{"compound": "Cl at the Rh(111)/3C-SiC(111) coincidence interface with Si-terminated SiC", "system": "areal solute density 1/0.75 nm⁻², commensurate 4:3 surface cells, θ = 30°, ε(SiC) = 0.7%, 0.7%", "method": "r2SCAN meta-GGA", "remark": "not checked against measurements; an idealized interface, with no sites tried inside the SiC; the conductor would break within itself first; includes a transfer of charge that parted faces wouldn't have", "free-surface segregation energy from a substitutional site in bulk Rh (negative if bound) (solute on the SiC fracture surface) [eV]": -6.11}
{"compound": "HfO2(-111) (monoclinic, fluorinated surface, 18.3 F/nm²)", "system": "reaction Hf* + F* + H2(g) → HfH* + HF(g) at a top Hf atom (originally bonded to already come out onto the surface, 6.3 Å from its site, and has 6 F), reconstructed surface, 1.31 nm² cell", "method": "ωB97M-V//r2SCAN+rVV10", "remark": "not checked against measurements; the surface has many rebuilt forms, and lower ones may exist; the surface is metastable, as it has a lower form", "reaction energy of the ligand's uptake [eV]": 2.30}
{"compound": "reaction Mo(PhEt)* → Mo(cyclo[C(CHCH3)CHCHCHCHCH])* + H* on Mo(110)", "system": "PhEt: ethylbenzene", "method": "r2SCAN+rVV10//rev-vdW-DF2", "remark": "the same calculation in rev-vdW-DF2 missed its lab check", "activation barrier from the adsorbed reactant [eV]": 0.41}
{"compound": "elementary step O2* → 2O* on Ru(10-15) with an O precoverage of 8.9 × 10¹⁴ atoms/cm²", "system": "cell cross-section 1.35 nm^2", "method": "harmonic transition-state theory on rev-vdW-DF2", "remark": "this method missed its lab check on clean surfaces' barriers; the layer rearranges into a higher form than its reference, and a lower one may exist; the search may have missed a lower arrangement of the layer; any barrier to entering the layer is left out", "log10 of the reaction probability per collision from the gas (300 °C, if the layer doesn't block it)": 0.0}